When Bi(IO3)2Cl in P3, no. 143 is calculated with DFT-r2SCAN, the density is 4.70 g/cm³, the energy above competing phases is 63 meV/atom and the cohesive energy is 2.86 eV/atom.